compound  space group  case  method  remark  result
ZrIrFe  Imma  -  r2SCAN  -  lattice constant a 4.914 Å; lattice constant b 5.421 Å; lattice constant c 7.166 Å; density 11.80 g/cm3; mean nearest-neighbor separation 2.649 Å; mean nearest-neighbour (NN) distance of iron for a coordination number of 6 2.526 Å
MgVO3  Cmcm  -  r²SCAN0  doubtful  calculated largest E_g near the Fermi energy 5.311 eV
(112̄0)-oriented VCu₂ surface  P6/mmm  film 8.3 angstroms in thickness  LDA  -  density of states N(E) averaged over approximately E_F ± 0.2 eV 1.077 states/eV per atom
ordered InCl₀.₂₅I₀.₇₅  Cmmm  Cd dopant on an In site (Cd(In)) (next to 1 Cl and 5 I), 1 out of 16  r2SCAN  -  net spin magnetic moment per cell 1 μB; largest atomic spin magnetic moment 0.332 μB
(101̄1)-oriented V₆Fe₇ surface  R3̄m  film 11.8 angstroms in thickness  PBEsol  doubtful  net spin moment 0.29 μB/atom
Bi₂Sb₄SeTe₈  -  neutral Te-on-Bi antisite defect (Te(Bi)) (next to 2 Se and 4 Te) in a sheet, pure-element reservoirs, 30-atom supercell  r2SCAN  -  formation energy E_f 1.47 eV
(112̄0)-oriented Ru₅Ni₃ surface  P3m1  film 5.3 angstroms in thickness  SevenNet-l3i5 (machine-learned potential)  -  γ_surf 2.80 J/m2
Pd₅HgP  P4/mmm  -  r2SCAN  -  density of states N(E) averaged over approximately E_F ± 0.4 eV 0.382 states/eV per atom
Nb₅V₃Pd  Imm2  -  r2SCAN  -  average volume per atom 16.1 Å³/atom
ZrIrSi  Pnma  (100) surface, 6.5 Å film  SCAN+rVV10  doubtful: it includes the strain energy of another functional's geometry  γ_surf 2.80 J/m2
(010)-oriented MgTe surface  Pmmn  film 7.0 angstroms in thickness  HISS+SOC  -  valence band maximum below the vacuum level 6.27 eV
Hf4Ru3Ir  I4/mmm  -  PET-OMAD-S (machine-learned potential)  -  B_0 199 GPa